DFT results

Compound  Symmetry  Method  Result
Rb2AuF  R-3m  SevenNet-l3i5 (machine-learned potential)  bulk modulus B 13 GPa
Br$_2$I$_4$NaRb$_2$Rh  C2/m, monoclinic  GGA-PBEsol  orientationally averaged electronic relative permittivity ε$_r$,∞ 4.054; directionally averaged long-wavelength refractive index 2.014